Simulation summary

crystal; case; functional; remark; quadrupole coupling C_Q of ¹¹⁵In [MHz]
amorphous InGaZnO4 of low density (5.24 g/cm³); "In atom (bonded to 5 O; to 6 O without the defect; 3.57 Å from the defect) at interstitial H (charge -1; as a hydroxyl; nearest metals Ga at 2.4 Å, Zn at 2.5 Å, Ga at 2.6 Å, Zn at 2.6 Å and Zn at 3.0 Å)"; HSE06 on r²SCAN geometries; "such values missed their lab check, which had only other elements; a learned potential made the glass; metals trap two of the electrons, and in HSE06 such forms are almost never as stable as charge +1; includes a lasting rearrangement of the glass"; -258